{"compound": "Al substituting for Ti at the (113) twin boundary in C54 TiSi2", "system": "substituting on the most open Ti site, one solute atom per 0.72 nm², with a the shortest axis and c the longest", "method": "DFT (r2SCAN)", "remark": "not checked against measurements", "segregation energy from a substitutional site in bulk TiSi2 (negative if bound) [eV]": -0.83}